[ωB97X-D3(BJ)] reactant complex of the gas-phase oxidative addition NbCp(CO)3 + HCl → NbHCpCl(CO)3, spin singlet: chlorine–hydrogen distance for the bond that the reaction cleaves = 1.29 Å, Mayer bond index of the Cl-H bond that the reaction cleaves = 0.94, niobium–chlorine distance for the bond that the reaction forms = 2.67 Å, MBO of the Nb–Cl bond that forms in the reaction = 0.40, niobium–hydrogen distance for the bond that the reaction forms = 3.28 Å, MBO of the Nb–H bond that forms in the reaction = 0.00
[HSE06 on r²SCAN+rVV10 geometries] antipolar o-Hf0.5Zr0.5O2 (Pbca) with 6.25% La cation substitution compensated by 1.56% vacancies on the O sublattice, -3% biaxial strain relative to the polar phase's (111) plane, lowest-energy orientation for this phase, one Hf15Zr15La2O63 SQS cell (remark: not checked against measurements): total energy difference with respect to the Pca2_1 ferroelectric film = 7.5 meV per formula unit
[r²SCAN+rVV10] a shorted capacitor of polar (Pca21) Hf0.5Zr0.5O2 (001) between Mo(110) electrodes, 8 cation planes thick, ordered alloy, bcc Mo strained to fit the film, abrupt single-domain model, polarization counted from cubic fluorite, with 1/2 O removed and 1/2 F added for each outermost cation at its top interface, polarized away from the top interface, at the interface that the polarization points away from (remark: not checked against measurements): greatest out-of-plane protrusion of the film's O atoms past its interfacial cation layer = 1.35 Å
[LAK on r²SCAN geometries] amorphous In-Zn-O with In:Zn = 1:1, O atom (neighbours Zn at 1.95 Å (which has 4 O), In at 2.09 Å (5 O), In at 2.11 Å (5 O); 2.64 Å from the defect) at an O vacancy (charge +1; the missing O was bonded to 2 In and 1 Zn; nearest metals In at 1.9 Å, In at 2.0 Å, Zn at 2.1 Å, Zn at 3.4 Å and Zn at 3.4 Å) (remark: a learned potential made the glass; it may ionize in a larger cell; this form is never the stable one in HSE06): integrated s spin density within the atom's PAW sphere = 0.006 electrons, α minus β p-electron population in the atom's PAW sphere = 0.036 electrons
[r²SCAN+rVV10//rev-vdW-DF2] dissociation of adsorbed CH3CCH2N(CH3)CH3 into adsorbed CH3CCHN(CH3)CH3 and H on the Al/Ni-terminated NiAl(110) surface (remark: not checked against measurements): reaction energy for separately adsorbed reactants and products = -0.38 eV
[B2GP-PLYP-D3(BJ)//ωB97X-D3(BJ)] gas-phase ion-pair formation e⁻ + Mo(OMe) → Mo⁺ + OCH3⁻ + e⁻ (remark: not checked against measurements): 0 K thermochemical limit for the reaction = 8.61 eV
[ωB97X-D3(BJ)] intermediate in the gas-phase exchange of ligands between InF3 and AlCl3 to give InClF2 and AlCl2F, singlet, both breaking and forming bonds present: S − ΣS(free reactants) at 298 K, 1 bar = -157.7 J/(mol K), net Hirshfeld charge on the first reactant moiety = -0.01 e
[HSE06 on r²SCAN geometries] amorphous In-Zn-O with In:Zn = 5:1, O atom (bonded to 4 In; 3.28 Å from the defect) at interstitial H (charge +1; as a hydroxyl; nearest metals In at 2.6 Å, In at 2.7 Å, In at 2.7 Å, In at 2.8 Å and In at 3.0 Å) (remark: such values missed their lab check; a learned potential made the glass): ¹⁷O quadrupole coupling constant (C_Q) = 1.71 MHz
[BEEF-vdW on rev-vdW-DF2 geometries] hydroxyl-covered (0001) plane of α-phase Al2O3 with 15.3 × 10¹⁴ bridging OH groups per cm², ordered monolayer of the aminosilane C12H29NSi (O-H* + R-SiMe2(NMe2) → O-SiMe2R* + HNMe2, R = octyl), areal density 3.41 nm⁻², 2-molecule supercell (remark: this kind of calculation missed its lab check; such changes were mostly too negative): coating-induced work function change Δφ from the vacuum level shift under flat-band conditions = 0.53 eV
[r2SCAN] amorphous In-Ga-Zn oxide (In:Ga:Zn = 4:1:1), O atom (of a hydroxyl; neighbours In at 2.12 Å (which has 6 O), In at 2.20 Å (6 O), In at 2.38 Å (6 O); H at 0.984 Å; 0.98 Å from the defect) at interstitial H (charge +1; as a hydroxyl; nearest metals In at 2.7 Å, In at 2.7 Å, In at 2.8 Å, In at 3.0 Å and In at 3.1 Å) (remark: not checked against measurements; a learned potential made the glass; the structure isn't a minimum in HSE06; includes a lasting rearrangement of the glass; without the cell's charged background, about 0.2 eV higher per unit of positive charge; with the core hole its sign may differ): initial-state contribution to the O 1s binding energy shift from the average over O atoms in the defect-free film = 0.80 eV, O 1s BE shift (initial state only, same atom, defective minus pristine) = 1.03 eV
[r²SCAN+rVV10] one Ti atom on free-standing monolayer InSe with one Se vacancy in the upper face, where it lands from above (remark: this method missed its lab check): out-of-plane position relative to the sheet centre plane = 3.01 Å
[LAK + Landauer transport] O at the Σ9 (114)[1-10] symmetric tilt boundary in face-centred cubic Cu, interstitial solute, N/A = 3.69 nm⁻² (remark: the same calculation in r2SCAN missed its lab check on pure metals' clean boundaries; a lower structure may exist; may not be converged): RA_doped − RA_clean = 0.305 fΩ m², AR = 0.427 fΩ m², mean electron reflection probability = 32.5 %, Landauer–Büttiker conductance per unit area = 0.7620 ×10¹⁵ S/m²